Computed values

Compound, Functional, Remark, Computed forbidden gap width of the dielectric [eV]
interface between a-Al0.6Ta0.4O1.16N0.5 and Si, dielectric-dependent PBE0, a learned potential made the glass; this method failed its lab check, 4.583
interface between a-Ta0.7Si0.3O2.35 and InGaAs2, dielectric-dependent PBE0, a learned potential made the glass; this method failed its lab check, 6.186
interface between a-Hf0.7Nb0.3O2.15 and 4H-SiC, dielectric-dependent PBE0, a learned potential made the glass, 5.575
interface between a-Ti0.6Ca0.4O1.6 and monolayer WSe2, dielectric-dependent PBE0, a learned potential made the glass; this method failed its lab check, 5.488
interface between a-La0.7Zr0.3O1.65 and 4H-SiC, dielectric-dependent PBE0, a learned potential made the glass, 5.467
interface between a-Hf0.6Si0.4O1.71N0.19 and 4H-SiC, dielectric-dependent PBE0, a learned potential made the glass, 6.344
amorphous Sm0.7Nb0.3O1.8 on 4H-SiC, dielectric-dependent PBE0, a learned potential made the glass; 4f levels left out, 5.380
amorphous Zr0.8Sr0.2O1.1N0.47 on GaN, dielectric-dependent PBE0, a learned potential made the glass, 4.006